{"compound": "SnGe₄S₂Te₃", "space_group": "R3m, no. 160", "method": "SOGGA", "me* [mₑ]": 0.34}
{"compound": "AlGeO₃", "space_group": "P3̄1m, no. 162", "method": "LDA", "me* [mₑ]": 0.42}
{"compound": "BaMgAsH", "space_group": "P3m1", "method": "r2SCAN", "remark": "doubtful", "me* [mₑ]": 0.38}
{"compound": "rhombohedral CaUO₄", "method": "r2SCAN", "remark": "doubtful", "me* [mₑ]": 3.56}
{"compound": "Mg2CdZnO4", "space_group": "Cm", "method": "PBEsol", "me* [mₑ]": 0.21}
{"compound": "Hg3Zn2Te5", "space_group": "I-4m2", "method": "HISS", "me* [mₑ]": 0.06}
{"compound": "W3Mo2S7Se3", "space_group": "Cm", "system": "sheet, 2 layers", "method": "rVV10", "me* [mₑ]": 0.47}
{"compound": "RbKNaLiTe₂", "space_group": "Pmm2, no. 25", "method": "r2SCAN", "me* [mₑ]": 0.26}
{"compound": "NbSe₂Cl₂", "space_group": "P1̄, no. 2", "system": "two-dimensional crystal, 1 layer", "method": "rVV10", "me* [mₑ]": 1.63}
{"compound": "Na₅HCl₄", "space_group": "R3̄m, no. 166", "method": "PBEsol+D3", "me* [mₑ]": 0.39}
{"compound": "In₄Al₂P₂Sb₃As", "space_group": "Pm, no. 6", "method": "r2SCAN", "me* [mₑ]": 0.06}
{"compound": "Sn₄SSe₇", "space_group": "Cm, no. 8", "system": "two-dimensional crystal, 1 layer", "method": "PBEsol", "remark": "doubtful", "me* [mₑ]": 0.32}
{"compound": "SnPt₂Se₆", "space_group": "P3̄1m, no. 162", "system": "two-dimensional crystal, 1 layer", "method": "HSE06+D3", "me* [mₑ]": 0.48}
{"compound": "InGa₃Se₃S", "space_group": "Pm, no. 6", "method": "r²SCAN+D3(BJ)", "me* [mₑ]": 0.17}
{"compound": "YGaN₂", "space_group": "P3m1, no. 156", "method": "vdW-DF", "me* [mₑ]": 0.15}
{"compound": "Na₂InRhSe₄", "space_group": "P2/m, no. 10", "method": "r2SCAN", "me* [mₑ]": 0.33}